Computed values

* Y12Co6In (space group Im-3): r2SCAN electrons outside the atoms per formula unit 1.35